First-principles data

[DFT (PBE)] Mg2Zn2S3Se (Pm): formation energy = -1.04 eV/atom
[PBE+D3] Al3As2Ga2P3 (Cm) (remark: doubtful: it includes the strain energy of another functional's geometry): formation energy = -0.51 eV/atom
[DFT (r2SCAN)] Fe2Co6NiSi3 (I4/mmm) (remark: doubtful: it includes the strain energy of another functional's geometry): formation energy = -0.38 eV/atom
[DFT (PBEsol)] C6PbSi5 (P31m): formation energy = 0.11 eV/atom
[DFT (r2SCAN)] MoSe6Te2W3 (Pmm2) (remark: doubtful: it includes the strain energy of another functional's geometry): formation energy = -0.49 eV/atom
[PET-OMat-S (machine-learned potential)] BMoW (P3m1): formation energy = -0.17 eV/atom
[DFT (r2SCAN)] MoS2Se2W (P-6m2) (remark: doubtful: it includes the strain energy of another functional's geometry): formation energy = -0.82 eV/atom
[DFT (PBEsol)] PbFe2OS2 (Pmmn): formation energy = -0.58 eV/atom
[PBE+U] AgCoF6Sc (P321): formation energy = -2.92 eV/atom
[PBE+D3(BJ)] Na2AuP (Cmcm): formation energy = -0.47 eV/atom
[DFT-LDA] LaY4As5 (R-3m): formation energy = -1.60 eV/atom
[PBE+D3(BJ)] WReS2Se2 (P-6m2): formation energy = -0.47 eV/atom
[DFT (PBE)] C2W (P63/mmc) (remark: doubtful: it includes the strain energy of another functional's geometry): formation energy = 1.16 eV/atom
[DFT (PBEsol)] FeNi (R-3m) (remark: doubtful: it includes the strain energy of another functional's geometry): formation energy = 0.02 eV/atom
[PBE+D3(BJ)] HgI4Pb (P3m1): formation energy = -0.75 eV/atom
[DFT (PBE)] Ga4N3F3 (C2): formation energy = -1.06 eV/atom